When Ca5Se4Te (I4/m) is calculated with r2SCAN+D3(BJ) (remark: doubtful: it includes the strain energy of another functional's geometry), the E_form is -2.3 eV per atom.
When Cu2CdPbS2Se2 (C2) is calculated with optB88-vdW (remark: doubtful: it includes the strain energy of another functional's geometry), the E_form is -0.4 eV per atom.
When Zn₃CoN (P4/mmm) (+2% uniaxial strain along [001]) is calculated with HSE12s, the maximum spin magnetic moment on a single atom is 2.250 μ_B.
When LiAuMoO₄ (I4̄) is calculated with BEEF-vdW (remark: without LO-TO splitting), the highest optical phonon frequency at Γ is 833 cm^-1.
When Y₃Ru₂Ni (P4/mmm) (+2% biaxial strain in the (110) plane) is calculated with GGA-PBEsol, the DOS near EF (about ±0.2 eV) is 0.453 states/eV per atom, the elastic strain energy is 7.797 meV atom⁻¹ and the ⟨σ∥⟩ (tension positive) is 3.176 GPa.
When Rh₂Cu₃ (I4/mmm) is calculated with GGA-PBEsol, the E_form is 0.1 eV per atom.
We ran mBJ on TaIrSn (F-43m) and found that its CBM effective mass is 0.30 m_0.
We ran HISS on BaScCu₂Si₂ (P3̄m1) and found that its volume is 20 Å3/atom.